r²SCAN predicts that rubidium indium molybdate (space group P-3m1) (remark: has imaginary modes) has a highest polar longitudinal frequency of 976 cm-1. r2SCAN with spin–orbit coupling predicts that electrons in RhSnS (space group P21/c) (remark: The undoped crystal's own electrons and holes change the coefficient by 10 μV/K or more up to 10¹⁹ per cm³ at 300 K, up to 10²⁰ at 600 K and up to 10²¹ at 900 K, and the second set's often at heavier doping and lower temperature too. Those values, of which some even have their sign reversed, hang on the gap, and on giving electrons and holes the same relaxation time. r2SCAN usually makes a gap too narrow. HSE06 gives these bands a gap of 0.53 eV) has a Seebeck coefficient at 600 K (doping 1e+18 per cm³) of 188 μV/K, a Seebeck coefficient at 600 K (doping 1e+19 per cm³) of 116 μV/K, a Seebeck coefficient at 600 K (doping 1e+20 per cm³) of -269 μV/K and a Seebeck coefficient at 600 K (doping 1e+21 per cm³) of -162 μV/K. r2SCAN with spin–orbit coupling gives holes in barium zinc niobate (space group P-3m1) a highest power factor over relaxation time (300 K) of 46 ×10¹⁰ W/(m K² s), a highest power factor over relaxation time (600 K) of 82 ×10¹⁰ W/(m K² s) and a highest power factor over relaxation time (900 K) of 89 ×10¹⁰ W/(m K² s). r2SCAN+rVV10 gives manganese disulfide (space group P-3m1) a rms displacement at 298 K (Mn, c) of 0.100 Å, a rms displacement at 298 K (Mn, perpendicular to c) of 0.078 Å, a rms displacement at 298 K (S, c) of 0.098 Å and a rms displacement at 298 K (S, perpendicular to c) of 0.084 Å.